DFT results

Task: estimate the rVV10 result for TaNbBi2 in Imm2.
Answer: E_form 0.52 eV per atom

Q: What does PET-MAD-S 1.6 (machine-learned potential) give for cubic K2SnBr6 in Fm-3m (-1% biaxial strain in the (110) plane) (remark: without LO-TO splitting)?
A: The highest phonon wavenumber at q = 0 (without LO–TO splitting) is 219 1/cm.

Q: What does PBE give for GaAlP2 in P3m1 (-0.5% uniaxial strain along [0001])?
A: The mean atomic volume is 20.8 Å3/atom.

Q: What does PBEsol give for monoclinic Ga4PAs2Sb in Pm, monoclinic (ε_biax = -1.5% in the (100) plane)?
A: The longest P bond length in the first coordination shell is 2.434 Å and the lattice strain Δd/d0 of the (100) planes is 0.752 %.